Calculated properties

tetragonal TaRhPt2 (#123) was studied in SCAN (remark: doubtful: it includes the strain energy of another functional's geometry), where its formation energy equals -0.8 eV atom⁻¹.
Within BLYP, tetragonal Ba2GeTe2F2 (#115) is found to have a formation energy of -2.4 eV atom⁻¹.